Formula & System & Functional & Remark & Isotropic principal value of the elastic dipole (positive if it expands the crystal) [eV] \\
\hline
bcc elemental iron & point defect Y$_{Fe}$ & RPBE & this method missed its lab check & 17.0 \\